Q: What does DFT (r2SCAN) give for trigonal In₄NPAs₂ in #156 (at a pressure of 2 GPa)?
A: The lattice constant a is 4.048 Å, the lattice constant c is 13.37 Å, the density is 5.727 g/cm³ and the mean distance to the nearest neighbour is 2.419 Å.

Q: What does HSE06+D3 give for monoclinic C₁₄H₄S₁₂ in #4?
A: The lattice constant a is 6.482 Å, the lattice constant b is 18.22 Å, the lattice constant c is 9.023 Å, the density is 1.840 g/cm³, the mean distance to the nearest neighbour is 1.432 Å and the β of the conventional cell is 109.4 °.

Task: estimate the r2SCAN+D3(BJ) result for rhombohedral Sn₂PSe₂ in #166 (under uniaxial strain of -0.8% in the [112̄0] direction).
Answer: lattice constant a 3.865 Å, lattice constant c 28.18 Å, density 5.853 g/cm³, mean distance to the nearest neighbour 2.716 Å, shortest distance from Sn to its first shell of neighbours 2.707 Å and longest distance from Sn to its first shell of neighbours 2.761 Å

Q: What does DFT (r2SCAN) give for orthorhombic La₂Y₂PtCu₃ in #25 (Pmm2 atomic arrangement with 75% mixed pairs)?
A: The lattice constant a is 3.926 Å, the lattice constant b is 4.533 Å, the lattice constant c is 10.56 Å, the density is 7.434 g/cm³ and the mean distance to the nearest neighbour is 2.844 Å.

Q: What does DFT (r2SCAN) give for cubic In₇Te in #225 (under uniaxial strain of +1.6% in the [111] direction) (remark: doubtful: the k-mesh, or the interpolation on it, may be too coarse)?
A: The lattice constant a is 9.645 Å, the density is 6.897 g/cm³, the mean distance to the nearest neighbour is 3.387 Å, the shortest distance from Te to its first shell of neighbours is 3.387 Å, the longest distance from Te to its first shell of neighbours is 3.432 Å and the mean transverse strain is -0.376 %.

Task: estimate the DFT (r2SCAN) result for tetragonal Cr₂FeGaN in #123.
Answer: lattice constant a 3.976 Å, lattice constant c 3.748 Å, density 6.825 g/cm³ and mean distance to the nearest neighbour 2.091 Å

Task: estimate the DFT (PBEsol) result for Co2Au2InSb in P-6m2.
Answer: lattice constant a 4.432 Å, lattice constant c 5.614 Å, density 13.01 g/cm³ and mean distance to the nearest neighbour 2.626 Å

Q: What does r2SCAN+rVV10 give for orthorhombic molybdic oxide (MoO₃) in #63 (under uniaxial strain of +2% in the [100] direction)?
A: The lattice constant a is 3.824 Å, the lattice constant b is 13.94 Å, the lattice constant c is 3.720 Å, the density is 4.822 g/cm³, the mean distance to the nearest neighbour is 1.800 Å and the shortest distance from O to its first shell of neighbours is 1.668 Å.
In experiments on unstrained MoO3 (Pnma), the density is 4.696 g/cm³ (299 K).

Task: estimate the DFT (r2SCAN) result for hexagonal TaRu₂ in #181 (at a pressure of 4 GPa).
Answer: lattice constant a 4.802 Å, lattice constant c 6.785 Å, density 14.09 g/cm³, mean distance to the nearest neighbour 2.641 Å, shortest distance from Ta to its first shell of neighbours 2.641 Å and longest distance from Ta to its first shell of neighbours 2.795 Å

Q: What does DFT (r2SCAN) give for rhombohedral PdAu in #166?
A: The lattice constant a is 2.855 Å, the lattice constant c is 13.80 Å, the density is 15.51 g/cm³, the mean distance to the nearest neighbour is 2.830 Å, the shortest distance from Au to its first shell of neighbours is 2.830 Å and the longest distance from Au to its first shell of neighbours is 2.855 Å.

Q: What does DFT (PBEsol) give for monoclinic Fe₆CoNi₅ in #10 (at a pressure of 9 GPa)?
A: The lattice constant a is 5.988 Å, the lattice constant b is 2.434 Å, the lattice constant c is 8.507 Å, the density is 9.208 g/cm³, the mean distance to the nearest neighbour is 2.428 Å and the shortest distance from Fe to its first shell of neighbours is 2.422 Å.

Task: estimate the DFT (r2SCAN) result for rhombohedral chromium aluminum carbide (Cr₂AlC) in #160.
Answer: lattice constant a 2.820 Å, lattice constant c 19.02 Å, density 5.439 g/cm³ and mean distance to the nearest neighbour 2.122 Å
As measured, Cr2AlC (P63/mmc) has a density of 5.24 g/cm³ (theoretical density from lattice parameters).

Task: estimate the HSE06+D3 result for rhombohedral LaZnGeI in #166 (+3.6% (0001) biaxial strain).
Answer: lattice constant a 4.500 Å, lattice constant c 42.43 Å, density 5.407 g/cm³, mean distance to the nearest neighbour 2.901 Å, shortest distance from Zn to its first shell of neighbours 2.629 Å and longest distance from Zn to its first shell of neighbours 2.689 Å

Q: What does DFT (r2SCAN) give for tetragonal indium monoselenide (InSe) in #139 (-0.5% (001) biaxial strain)?
A: The lattice constant a is 4.153 Å, the lattice constant c is 11.54 Å, the density is 6.466 g/cm³, the mean distance to the nearest neighbour is 2.656 Å, the shortest distance from Se to its first shell of neighbours is 2.656 Å and the longest distance from Se to its first shell of neighbours is 3.404 Å.
When unstrained InSe (phase not stated) is measured, the density is 5.55 g/cm³.

Task: estimate the DFT (r2SCAN) result for monoclinic B₆As₅Sb in #6.
Answer: lattice constant a 5.968 Å, lattice constant b 3.441 Å, lattice constant c 8.431 Å, density 5.382 g/cm³, mean distance to the nearest neighbour 2.079 Å and β of the conventional cell 90.03 °

Q: What does DFT (r2SCAN) give for Mg7Sn in Fm-3m?
A: The lattice constant a is 8.958 Å, the density is 2.669 g/cm³, the mean distance to the nearest neighbour is 3.167 Å, the shortest distance from Mg to its first shell of neighbours is 3.167 Å and the longest distance from Mg to its first shell of neighbours is 3.167 Å.

Task: estimate the DFT (r2SCAN) result for cubic tin monotelluride (SnTe) in #221 (at a pressure of 8 GPa).
Answer: lattice constant a 3.711 Å, density 8.000 g/cm³, mean distance to the nearest neighbour 3.214 Å, shortest distance from Te to its first shell of neighbours 3.214 Å, longest distance from Te to its first shell of neighbours 3.214 Å and change in volume -12.67 %
Measurements on SnTe (cubic, Fm-3m) at ambient pressure find a density of 6.5 g/cm³ (298 K).

Q: What does DFT (r2SCAN) give for tetragonal SrHg₂Ga₂ in #129 (+1% (110) biaxial strain)?
A: The lattice constant a is 4.568 Å, the lattice constant c is 11.55 Å, the density is 8.658 g/cm³, the mean distance to the nearest neighbour is 2.860 Å, the shortest distance from Ga to its first shell of neighbours is 2.656 Å and the longest distance from Ga to its first shell of neighbours is 2.773 Å.

Task: estimate the hybrid DFT (HSE06) result for chalcopyrite AgGaSe2 in I-42d (at 2 GPa).
Answer: lattice constant a 5.966 Å, lattice constant c 10.90 Å, density 5.745 g/cm³, mean distance to the nearest neighbour 2.459 Å, shortest distance from Ag to its first shell of neighbours 2.629 Å and longest distance from Ag to its first shell of neighbours 2.629 Å
In experiments on AgGaSe2 (I-42d) at ambient pressure, the density is 5.71 g/cm³ (single crystal). In experiments on AgGaSe2 (chalcopyrite, I-42d) at ambient pressure, a = 5.985, c = 10.9 Å (298 K).

Task: estimate the DFT (PBEsol) result for ZnV2O6 in C2 (-1% uniaxial strain along [100]).
Answer: lattice constant a 9.709 Å, lattice constant b 3.609 Å, lattice constant c 6.737 Å, density 3.735 g/cm³, mean distance to the nearest neighbour 1.734 Å and shortest distance from Zn to its first shell of neighbours 1.906 Å
As measured, unstrained ZnV2O6 (C2) has a density of 4350 kg/m³.

Task: estimate the DFT (r2SCAN) result for orthorhombic aluminium selenide (Al₂Se₃) in #33 (under uniaxial strain of -1.6% in the [100] direction).
Answer: lattice constant a 6.459 Å, lattice constant b 11.09 Å, lattice constant c 12.17 Å, density 4.433 g/cm³, mean distance to the nearest neighbour 2.408 Å and shortest distance from Se to its first shell of neighbours 2.347 Å
Experiment gives unstrained Al2Se3 (defect wurtzite, P63mc) a density of 3.91 g/cm³.

Task: estimate the DFT (r2SCAN) result for δ′-dititanium nitride in #141.
Answer: lattice constant a 4.135 Å, lattice constant c 8.863 Å, density 4.810 g/cm³, mean distance to the nearest neighbour 2.052 Å, shortest distance from Ti to its first shell of neighbours 2.052 Å and longest distance from Ti to its first shell of neighbours 2.074 Å
Experiment gives Ti2N (I41/amd) a = 4.14, c = 8.805 Å (δ', 298 K, nominal composition, outside single-phase range). Experiment gives Ti2N (P42/mnm) a density of 4.913 g/cm³ (X-ray density).

Q: What does r2SCAN+D3(BJ) give for monoclinic TaSn₂Se₆ in #12?
A: The lattice constant a is 16.95 Å, the lattice constant b is 3.694 Å, the lattice constant c is 7.609 Å, the density is 6.367 g/cm³, the mean distance to the nearest neighbour is 2.632 Å and the β of the conventional cell is 102.4 °.

Task: estimate the DFT (r2SCAN) result for orthorhombic Bi₂TeO₆ in #41.
Answer: lattice constant a 5.385 Å, lattice constant b 16.70 Å, lattice constant c 5.395 Å, density 8.786 g/cm³ and mean distance to the nearest neighbour 2.046 Å